Si(111) covered with adsorbed chlorine, reaction AsH3(g) + Cl* → AsH2* + HCl(g) (exchange with a surface group; the two bonds swap partners) at a surface Si atom, 1.15 nm² cell by RPBE//r²SCAN+rVV10 (remark: not checked against measurements) -> energy change on reactant adsorption (adsorbed minus separated) 0.07 eV, ΔE_rxn (separated reactants → separated products) 0.52 eV, E(adsorbed products before desorption) − E(separated reactants) 0.55 eV, energy cost of releasing the product molecule from the surface into the gas phase -0.02 eV
fluorine-covered α-cristobalite SiO2(101) at 4.9 F atoms/nm², etch step (*O)SiF3 + CHF3(g) → *OCHF2 + SiF4(g) (CHF3 breaking the last Si-O back bond; once the site has reacted with 2 HF), 1.63 nm² cell by HSE06-D3(BJ)//r²SCAN+rVV10 with a ωB97M-V cluster correction (remark: not checked against measurements) -> energy change on adsorption of the intact reactant (negative if bound) -0.17 eV, ΔE (separated reactants → separated products) 0.03 eV, ΔE_rxn from isolated reactants to adsorbed products (before desorption) -0.21 eV, energy required to desorb the volatile reaction product 0.23 eV